At the DFT (r2SCAN) level, ordered AlP0.2As0.8 [#8] shows a ΔHf of -0.65 eV/atom. According to DFT (r2SCAN), a sheet of GaTe (+0.75% biaxial strain in its plane) has a lowest zone-center optical phonon frequency (negative if imaginary) of 43.57 cm⁻¹.